Compound & Functional & Remark & Thermochemical threshold energy at 0 K [eV] \\
\hline
neutral loss of CO on electron ionization of gaseous Co(CF$_3$)(CO)$_4$ (products: Co(CF$_3$)(CO)$_3$⁺ + CO + 2 e⁻) & ωB97M-V//ωB97X-D3(BJ) & not checked against measurements; far from the other functionals; the double hybrid and the other functionals disagree & 8.81 \\